compound; space group; system; functional; remark; result
(010)-oriented Sc2TiSiO7 surface; #8; 8.7 Å thick film; GGA-PBEsol; -; "average nearest-neighbor distance 1.770 Å; z_max − z_min of the slab's atomic positions 7.652 Å; minimum nearest-neighbour distance 1.622 Å"
(110)-oriented NiCu2 surface; #225; 11.3 Å thick film; r²SCAN; -; "average nearest-neighbor distance 2.330 Å; z_max − z_min of the slab's atomic positions 9.777 Å; minimum nearest-neighbour distance 2.314 Å"
W2Ga5; -; (100) slab, about 14 Å thick, with aluminum in place of the outermost gallium; GGA-PBEsol; -; "average nearest-neighbor distance 2.635 Å; height difference Δz between the highest and lowest atoms 12.81 Å; nearest-neighbor distance between a substituted site and the rest of the film 2.540 Å"
fluorite-type CoSi2; Fm-3m; (111) surface, 15.3 Å film; GGA-PBEsol; -; "average nearest-neighbor distance 2.294 Å; z_max − z_min of the slab's atomic positions 13.64 Å; minimum nearest-neighbour distance 2.273 Å"
(110)-oriented L10 FePt surface; #123; 7.6 Å thick film; GGA-PBEsol; -; "average nearest-neighbor distance 2.610 Å; z_max − z_min of the slab's atomic positions 5.633 Å; minimum nearest-neighbour distance 2.609 Å"
(010)-oriented LiSbSe2 surface; #11; 8.6 Å thick film; GGA-PBE; -; "average nearest-neighbor distance 2.607 Å; z_max − z_min of the slab's atomic positions 5.690 Å; minimum nearest-neighbour distance 2.522 Å"
stishovite (SiO2); P42/mnm; (100) surface, 18.9 Å film; GGA-PBEsol; -; "average nearest-neighbor distance 1.752 Å; z_max − z_min of the slab's atomic positions 18.59 Å; minimum nearest-neighbour distance 1.692 Å"
metacinnabar (HgS); -; (110) slab, 8.3 Å thick film; GGA-PBEsol; -; "average nearest-neighbor distance 2.480 Å; z_max − z_min of the slab's atomic positions 6.613 Å; minimum nearest-neighbour distance 2.477 Å"
(11-20)-oriented Sn2SeTe surface; #166; 6.6 Å thick film; GGA-PBE; -; "average nearest-neighbor distance 2.976 Å; z_max − z_min of the slab's atomic positions 4.394 Å; minimum nearest-neighbour distance 2.913 Å"
PtNi4Al5; P4/mmm; (110) surface, 4.1 Å film; GGA-PBEsol; -; "average nearest-neighbor distance 2.456 Å; z_max − z_min of the slab's atomic positions 2.216 Å; minimum nearest-neighbour distance 2.434 Å"
(100)-oriented CoFe surface; #65; 7.1 Å thick film; GGA-PBE; -; "average nearest-neighbor distance 2.399 Å; z_max − z_min of the slab's atomic positions 5.575 Å; minimum nearest-neighbour distance 2.375 Å"
(0001)-oriented Y2O3 surface; #167; 14.9 Å thick film; GGA-PBEsol; -; "average nearest-neighbor distance 2.179 Å; z_max − z_min of the slab's atomic positions 13.57 Å; minimum nearest-neighbour distance 2.054 Å"
(0001)-oriented ReFe3 surface; #194; 10.0 Å thick film; GGA-PBEsol; doubtful; "average nearest-neighbor distance 2.410 Å; z_max − z_min of the slab's atomic positions 7.889 Å; minimum nearest-neighbour distance 2.393 Å"
(10-10)-oriented AlGaN2 surface; #166; 4.3 Å thick film; GGA-PBE; -; "average nearest-neighbor distance 1.842 Å; z_max − z_min of the slab's atomic positions 4.855 Å; minimum nearest-neighbour distance 1.753 Å"
(11-20)-oriented InGaAl2P4 surface; #156; 5.9 Å thick film; GGA-PBEsol; -; "average nearest-neighbor distance 2.356 Å; z_max − z_min of the slab's atomic positions 4.603 Å; minimum nearest-neighbour distance 2.296 Å"
monoclinic InSe; -; atomically thin sheet, layer count 3; PBE+D3(BJ); -; "average nearest-neighbor distance 2.687 Å; height difference Δz between the highest and lowest atoms 12.23 Å; mean interlayer distance 4.483 Å"
MgCdZn2O4; Amm2; (010) surface, 8.0 Å film; GGA-PBE; -; "average nearest-neighbor distance 1.863 Å; z_max − z_min of the slab's atomic positions 8.143 Å; minimum nearest-neighbour distance 1.773 Å"
(001)-oriented B20 FeSi surface; -; 6.7 Å thick film; GGA-PBE; doubtful; "average nearest-neighbor distance 2.303 Å; z_max − z_min of the slab's atomic positions 5.180 Å; minimum nearest-neighbour distance 2.289 Å"
(10-10)-oriented LiZrTa surface; #194; 12.4 Å thick film; GGA-PBE; -; "average nearest-neighbor distance 2.714 Å; z_max − z_min of the slab's atomic positions 11.93 Å; minimum nearest-neighbour distance 2.541 Å"
(001)-oriented WMo2 surface; #69; 20.2 Å thick film; GGA-PBE; -; "average nearest-neighbor distance 2.708 Å; z_max − z_min of the slab's atomic positions 17.75 Å; minimum nearest-neighbour distance 2.667 Å"
LaCoSi; -; (100) film, about 8 Å thick (on the ordered crystal's own axes), with Sn for the outermost Si; GGA-PBE; -; "average nearest-neighbor distance 2.514 Å; height difference Δz between the highest and lowest atoms 6.929 Å; nearest-neighbor distance between a substituted site and the rest of the film 2.551 Å"
tetrataenite (FeNi); -; (110) slab, 3.5 Å thick film; GGA-PBEsol; -; "average nearest-neighbor distance 2.401 Å; z_max − z_min of the slab's atomic positions 1.718 Å; minimum nearest-neighbour distance 2.379 Å"
(110)-oriented CuAsN2 surface; #122; 4.8 Å thick film; LDA; -; "average nearest-neighbor distance 1.830 Å; z_max − z_min of the slab's atomic positions 3.565 Å; minimum nearest-neighbour distance 1.812 Å"
Sc2PtZn; -; (110) slab, about 9 Å thick, with lutetium in place of the outermost scandium; GGA-PBEsol; -; "average nearest-neighbor distance 2.768 Å; height difference Δz between the highest and lowest atoms 7.423 Å; nearest-neighbor distance between a substituted site and the rest of the film 2.837 Å"